hexagonal boron nitride, O dopant on a N site (ON), at the experimental lattice parameters, charge state +1 by r²SCAN -> q_Bader(B) averaged over 3 atoms 1.5 Å from the defect center 2.24 e, q_Bader(N) averaged over 6 atoms 2.5 Å from the defect center -2.22 e, q_Bader(B) averaged over 3 atoms 2.9 Å from the defect center 2.23 e, q_Bader(B) averaged over 2 atoms 3.3 Å from the defect center 2.22 e, Bader partial charge q on one nitrogen atom lying 3.6 Å from the defect center -2.22 e